Computed values

GFN1-xTB (tight binding) run on orthorhombic V3C2N (Immm), +1.5% (001) biaxial strain finished: average volume per atom = 8.8 A^3/atom
PET-MAD-S 1.6 (machine-learned potential) run on monoclinic Cs4SiGeS6 (Cm) finished: average volume per atom = 34.2 A^3/atom